Calculated properties

| compound | space group | system | functional | remark | result |
|---|---|---|---|---|---|
| α-aluminium oxide | No. 167 | Ag-on-Al substitution (Ag_Al), spin state with total moment 1 μB for defect charge +1 and 2 μB for defect charge 0 | HISS | such values missed their lab check | emission FWHM at 0 K for electron capture in charge state +1 0.76 eV |
| silicon | - | complex formed by a substitutional Zn impurity and F in an interstitial position (Zn_Si–F_i), spin state with total moment 1 μB for defect charge 0 and 0 μB for defect charge -1 | DD-r2SCAN | such values missed their lab check | emission FWHM at 0 K for electron capture in charge state 0 0.16 eV; emission bandwidth at 0 K for hole capture by a center of charge -1 0.11 eV |
| zinc(II) oxide | - | complex formed by a Cu-on-Zn substitution and the Zn vacancy (Cu_Zn–V_Zn), spin state with total moment 4 μB for defect charge +1 and 3 μB for defect charge 0 | r²SCAN | the spin is unsure; one charge would lose its carrier to a band; such values missed their lab check | emission FWHM at 0 K for electron capture in charge state +1 0.29 eV |
| baddeleyite-type hafnium dioxide | - | complex formed by a F-on-O substitution and a Lu-on-Hf substitution (F_O–Lu_Hf), O site, CN = 3 (Hf), d_avg = 2.08 Å, M = 0 μB (q = 0), 1 μB (q = -1) | HSE | depends on the cell's size; the host also self-traps holes; such values missed their lab check | emission bandwidth at 0 K for hole capture by a center of charge -1 0.54 eV |
| 3C-SiC | F-43m | Mn on Si's site, net spin 2 μB at charge +1 and 3 μB at charge 0 | HSE | such values missed their lab check | emission bandwidth at 0 K for hole capture by a center of charge 0 0.36 eV |
| aluminum nitride | - | Co-on-Al substitution (Co_Al), spin state with total moment 5 μB for defect charge +1 and 4 μB for defect charge 0 | HISS | such values missed their lab check | emission FWHM at 0 K for electron capture in charge state +1 0.55 eV |
| ordered Hf0.5Zr0.5O2 | No. 7 | complex formed by a Mg-on-Hf substitution and the O vacancy (Mg_Hf–V_O), O site, 2 Hf + 2 Zr neighbours at a mean 2.19 Å, net moment 1 μB at charge -1 and 0 μB at charge -2, metastable form at charge -1 | DD-r2SCAN | the host also self-traps holes; such values missed their lab check | emission bandwidth at 0 K for hole capture by a center of charge -2 0.50 eV |
| cassiterite (O₂Sn) | - | Sn-site Re, total magnetic moment 2 μB for q = +1 and 3 μB for q = 0 | HSE | such values missed their lab check | emission bandwidth at 0 K for hole capture by a center of charge 0 0.53 eV |
| monoclinic zirconium oxide | No. 14 | F-on-O substitution (F_O), O site, CN = 3 (Zr), d_avg = 2.09 Å, M = 0 μB (q = +1), 1 μB (q = 0) | HISS | the host also self-traps holes; such values missed their lab check | emission bandwidth at 0 K for hole capture by a center of charge 0 0.58 eV |
| low quartz (silicon dioxide) | - | Tc-on-Si substitution (Tc_Si), total magnetization (μB): 3 for q = -2, 4 for q = -3, metastable minimum for q = -2 | HISS | an unsure charge correction; such values missed their lab check | emission bandwidth at 0 K for hole capture by a center of charge -3 0.62 eV |
| hafnon (hafnium orthosilicate) | - | Fe-on-Hf substitution (Fe_Hf), spin state with total moment 5 μB for defect charge -1 and 4 μB for defect charge -2 | HISS | such values missed their lab check | emission FWHM at 0 K for electron capture in charge state -1 0.59 eV; emission bandwidth at 0 K for hole capture by a center of charge -2 0.58 eV |
| h-boron nitride | No. 194 | N-on-B antisite (N_B), spin state with total moment 1 μB for defect charge +1 and 0 μB for defect charge 0 | HISS | such values missed their lab check | emission bandwidth at 0 K for hole capture by a center of charge 0 0.69 eV |
| C-type yttrium(III) oxide | - | Hf-on-Y substitution (Hf_Y), yttrium site having 6 oxygen neighbours, mean distance 2.28 Å, excess of spin-up over spin-down worth 1 μB at charge 0 and 0 μB at charge -1, charge 0 relaxed to a metastable form | HSE | a lower electronic state was found; the host also self-traps holes; such values missed their lab check | emission bandwidth at 0 K for hole capture by a center of charge -1 0.46 eV |
| gallium(III) arsenide | - | As interstitial (As_i), total magnetization (μB): 1 for q = 0, 0 for q = -1, metastable minimum for q = 0 | HISS | such values missed their lab check | emission bandwidth at 0 K for hole capture by a center of charge -1 0.11 eV |
| gallium(III) nitride | - | complex formed by a Zn-on-Ga substitution and the Ga vacancy (Zn_Ga–V_Ga), total magnetization (μB): 2 for q = -2, 1 for q = -3, metastable minimum for q = -3 | DD-r2SCAN | the pair isn't bound at some charges; such values missed their lab check | emission bandwidth at 0 K for hole capture by a center of charge -3 0.39 eV |
| carbon | No. 227 | substitutional W impurity (W_C), total magnetization (μB): 1 for q = -1, 0 for q = -2, metastable minimum for q = -1 | r²SCAN | such values missed their lab check | emission FWHM at 0 K for electron capture in charge state -1 0.26 eV; emission bandwidth at 0 K for hole capture by a center of charge -2 0.20 eV |
| indium(III) phosphide | - | In-on-P antisite (In_P), spin state with total moment 3 μB for defect charge +1 and 2 μB for defect charge 0 | HISS | such values missed their lab check | emission FWHM at 0 K for electron capture in charge state +1 0.17 eV; emission bandwidth at 0 K for hole capture by a center of charge 0 0.16 eV |